Simulation summary

| Crystal | Space group | System | Method | Calculated smallest direct gap [eV] | observed |
|---|---|---|---|---|---|
| Mg$_{2}$CdHgTe$_{4}$ | P3m1 | (11-20) surface plane, 9.2 Å thin film | HISS | 2.635 | - |
| Cl4 Cs2 I2 Pd1 | I4/mmm | (100) facet, 16.1 Å thick film | DFT-PBEsol | 0.751 | - |
| InAlSe2 | C2/c | (001) surface, 7.4 Å film | HSEsol | 1.993 | - |
| CdS (cadmium sulfide) | P4$_{2}$/mnm | (100) surface plane, 10.6 Å thin film | BEEF-vdW | 1.606 | bulk CdS (P63mc): band gap 2.4 eV (295 K) |
| Cs$_{2}$CaClI$_{3}$ | Immm | (010) surface plane, 12.1 Å thin film | DFT-PBEsol | 3.964 | - |
| InAl$_{2}$NAs$_{2}$ | P3m1 | (11-20) surface plane, 9.6 Å thin film | hybrid DFT (HSE06) | 1.314 | - |
| Cd$_{3}$HgSeTe$_{3}$ | Cm | (010) surface plane, 6.8 Å thin film | DFT-PBEsol | 1.223 | - |
| BNbO$_{4}$ | F-43m | (110) surface plane, 13.4 Å thin film | HISS+SOC | 3.927 | - |
| Cs$_{2}$SrZn$_{2}$Se$_{4}$ | C2/m | (010) surface plane, 4.2 Å thin film | hybrid DFT (HSE06) | 2.708 | - |
| BaSnF6 | Fm-3m | (001) surface, 13.6 Å film | DFT (r2SCAN) | 6.128 | - |
| Tl$_{5}$BiSe$_{4}$ | C2/m | - | hybrid DFT (HSE06) | 1.048 | - |
| Sc$_{2}$InN$_{3}$ | P4/nmm | (100) surface plane, 6.4 Å thin film | hybrid DFT (HSE06) | 0.819 | - |
| YAlO$_{3}$ (yttrium orthoaluminate) | - | (010) slab, ~11 Å thick, indexed on the ordered crystal's axes, outermost O replaced by S | hybrid DFT (HSE06) | 3.088 | - |
| K2PtAs2 | Cmcm | (100) surface, 6.3 Å film | HISS | 1.074 | - |
| NaO$_{2}$ (sodium superoxide) | Pa-3 | (001) surface plane, 10.9 Å thin film | DFT (r2SCAN) | 0.987 | - |
| CsYCdBr6 | P312 | (11-20) surface, 7.2 Å film | hybrid DFT (HSE06) | 4.601 | - |
| SnGeSe$_{2}$ | P2$_{1}$/m | freestanding sheet, 2L | HISS | 1.952 | - |
| In$_{2}$Ga$_{3}$P$_{5}$ | I-4m2 | (100) surface plane, 5.9 Å thin film | HSEsol+SOC | 1.402 | Ga0.6In0.4P (alloy, F-43m): band gap 1.85 eV (approximate; 30-35 nm film made by In ion implantation of GaP(111) and annealing) |
| Li$_{2}$SnO$_{3}$ (lithium stannate) | Cmc2$_{1}$ | (100) surface plane, 10.1 Å thin film | HSE06@PBE | 3.931 | - |
| K2Pt | Fm-3m | - | HISS | 2.382 | - |
| YLuO$_{3}$ | R3c | (11-20) surface plane, 5.7 Å thin film | hybrid DFT (HSE06) | 4.856 | - |
| Ag$_{2}$HgGeS$_{3}$Te | Cm | (010) surface plane, 12.0 Å thin film | r2SCAN+D3(BJ) | 1.249 | - |
| Cs$_{2}$RbScF$_{6}$ | Fm-3m | (110) surface plane, 6.6 Å thin film | hybrid DFT (HSE06) | 7.053 | - |
| Cs2GeF2Cl4 | I4/mmm | (100) surface, 7.0 Å film | hybrid DFT (HSE06) | 4.997 | - |